Y₃Co₂Al₉ (space group Immm, #71) by r²SCAN -> largest local moment 1.02 μB, J_s 0.00 T, magnitude of the spin polarization at the Fermi level 0.00 %, energy advantage of parallel spin alignment over the best alternative arrangement -30 meV per magnetic atom
TiIrZn (space group P3̄m1, #164) by r²SCAN -> largest local moment 0.50 μB, J_s 0.00 T, magnitude of the spin polarization at the Fermi level 0.00 %, energy advantage of parallel spin alignment over the best alternative arrangement -21.7 meV per magnetic atom
RbCrSe2 (space group R3m) by r²SCAN+rVV10 (remark: the magnetic order is undecided) -> largest local moment 2.99 μB, J_s 0.36 T, energy advantage of parallel spin alignment over the best alternative arrangement 0.0 meV per magnetic atom
Mg₁₈Zn₈TiO₂₇ (space group R3̄m, #166) by r²SCANh (remark: the magnetic order is undecided) -> largest local moment 1.34 μB, J_s 0.05 T